MS1 gives a Ti₅IrGa₂(100) slab (I4/mmm) (d_slab = 11.3 Å) (remark: doubtful: it includes the strain energy of another functional's geometry) a surface energy per unit area of 1.97 J/m².

HSE06 predicts that a HgZn₂S₂Te(100) slab (Imm2) (d_slab = 6.0 Å) has a surface energy per unit area of 0.27 J/m².

HSE12 gives a RhCu(001) slab (I4₁/amd) (d_slab = 11.1 Å) (remark: doubtful: it includes the strain energy of another functional's geometry) a surface energy per unit area of 2.11 J/m².

HSE06 gives the (11-20) surface of Y2BiTe (R-3m) (6.6 Å film) (remark: doubtful: it includes the strain energy of another functional's geometry) a surface energy per unit area of 0.88 J/m².

r2SCAN predicts that a WMo₂Ge₆(100) slab (Fmmm) (d_slab = 7.0 Å) has a surface energy per unit area of 1.81 J/m².

r2SCAN gives a CsMo₃S₃(0001) slab (P6₃/m) (d_slab = 8.8 Å) a surface energy per unit area of 0.92 J/m².

PBEsol gives a 3C-SrIrO₃(001) slab (d_slab = 5.5 Å) a surface energy per unit area of 1.12 J/m².

HSE06 predicts that the (110) surface of Sc2RuSn (P4/mmm) (4.5 Å film) (remark: doubtful: it includes the strain energy of another functional's geometry) has a surface energy per unit area of 1.41 J/m².

r2SCAN+SOC predicts that an IrPTe(010) slab (Pca2₁) (d_slab = 6.1 Å) (remark: doubtful: it includes the strain energy of another functional's geometry) has a surface energy per unit area of 0.75 J/m².

r2SCAN+SOC predicts that the (100) surface of HfVGe (P4/nmm) (7.3 Å film) (remark: doubtful: it includes the strain energy of another functional's geometry) has a surface energy per unit area of 2.58 J/m².

r2SCAN predicts that an IrF₃(101̄0) slab (R3̄c) (d_slab = 4.3 Å) has a surface energy per unit area of 1.11 J/m².

LDA gives the (110) surface of rock-salt InAs (Fm-3m) (4.0 Å film) (remark: doubtful: it includes the strain energy of another functional's geometry) a surface energy per unit area of 0.63 J/m². Experimentally, InAs (F-43m) has a surface energy of 0.43 J/m² (single crystal, (110) face, indentation).